Calculated properties

Compound, Symmetry, Case, Functional, Remark, Result
"hydroxylated α-Al2O3(0001), with 15.3 bridging OH per nm²", -, "band of the O-H stretch of OH bonded to two Al (the lower in wavenumber of 2 such; 4 modes per cell) at the reacting site before the step O-H* + MoOCl4 → O-MoOCl3* + HCl, 1.4 nm² cell", GGA-PBEsol, such values missed their lab check in r2SCAN+rVV10, harmonic wavenumber (intensity-weighted mean) 3674 cm-1
otherwise H-terminated Si(001)-2×1, -, "band of the Si-H stretch of SiH2 bonded to two Si (the higher in wavenumber of 2 such; one mode per cell) at the reacting site before the step Cl* + H* → HCl(g) (with one atom from each of two neighbouring top atoms that aren't dimerised (SiH-Cl and SiH-H); each site atom also has an outer H), 2.4 nm² supercell", rev-vdW-DF2, -, harmonic wavenumber 2161 cm-1
4H-SiC, P63mc, "Cl on C's site next to interstitial H, 4H polytype, charge +1, C1 symmetry, local vibrational mode: the highest of 3, mainly a stretch of Si-H", PBEsol at r2SCAN's lattice, -, harmonic wavenumber 2186 cm-1
gaseous C(OH), -, name: hydroxocarbon, ωB97X-D3(BJ), -, harmonic wavenumber (mode 1 of 3 in ascending order) 1145 cm-1; harmonic wavenumber (mode 2 of 3 in ascending order) 1423 cm-1; harmonic wavenumber (mode 3 of 3 in ascending order) 3479 cm-1
monoclinic hafnium dioxide, P21/c, "magnesium substitutional on hafnium paired with hydrogen at an interstitial site (Mg_Hf–H_i), charge -1, C1 symmetry, local vibrational mode: the 2nd highest of 3, a bend or wag of H across its bond to O", HSE06 at r2SCAN's lattice, -, harmonic wavenumber 1179 cm-1
tetragonal germanium oxide, -, "hydrogen at an interstitial site (H_i), charge +1, Cs symmetry, local vibrational mode: the 3rd highest of 4, a bend or wag of H across its bond to O", HSE06 at r2SCAN's lattice, -, harmonic wavenumber 964 cm-1
HfSiO4, I41/amd, "N on O's site next to P on Si's site, charge -2, Cs symmetry, local vibrational mode: the 3rd highest of 3, in a phonon gap", r²SCAN, "its lab check passed, but had no case like this", harmonic wavenumber 780 cm-1; harmonic wavenumber (¹⁵N in place of ¹⁴N at the defect's N) 772 cm-1; harmonic wavenumber (¹⁸O in place of ¹⁶O at an O 2.54 Å from the defect's N) 761 cm-1
"OH/H2O-terminated AlN(0001) (3:1 ratio, all surface Al atoms capped)", -, "band of the O-H stretch of hydrogen-bonded OH2 bonded to Al (the 3rd highest in wavenumber of 6 such; one mode per cell), 1.0 nm² supercell", GGA-PBEsol, the slab has an unscreened polarization field, harmonic wavenumber 2745 cm-1
gaseous HfFCl2⁺, -, "singlet, cation of: dichlorofluorohafnium", ωB97X-D3(BJ), -, harmonic wavenumber (mode 1 of 6 in ascending order) 88 cm-1; harmonic wavenumber (mode 2 of 6 in ascending order) 115 cm-1; harmonic wavenumber (mode 3 of 6 in ascending order) 158 cm-1; harmonic wavenumber (mode 4 of 6 in ascending order) 452 cm-1; harmonic wavenumber (mode 5 of 6 in ascending order) 456 cm-1; harmonic wavenumber (mode 6 of 6 in ascending order) 728 cm-1
(0001)-oriented β-Si3N4 with 6.0 NH2 and 6.0 NH surface species per nm², -, "band of the bend of NH bonded to Hf and Si (one mode per cell) at the reacting site after the step N-H* + Hf(NEtMe)4 → N-Hf(NEtMe)3* + HNEtMe, 1.5 nm² supercell", r2SCAN+rVV10, such values missed their lab check in r2SCAN+rVV10; the product may have lower forms, harmonic wavenumber 977 cm-1
hydroxylated (101) face of α-cristobalite SiO2 with 4.9 OH nm⁻² present as single silanols, -, "band of the scissor of SiH2 bonded to two O (one mode per cell) at the reacting site after the step O-SiH2I* + H2O → O-SiH2(OH)* + HI (earlier: SiH2I2 binds at O-H and loses I as HI), 1.6 nm² supercell", GGA-PBEsol, such values missed their lab check in r2SCAN+rVV10; the product may have lower forms, harmonic wavenumber 931 cm-1
2H-tungsten diselenide, P63/mmc, "phosphorus substitutional on selenium paired with a selenium-site vacancy (P_Se–V_Se), 2H polytype, at the measured lattice, charge 0, C3v symmetry, local vibrational mode: the 2nd highest of 2, 2-fold degenerate", HSE, -, harmonic wavenumber 396 cm-1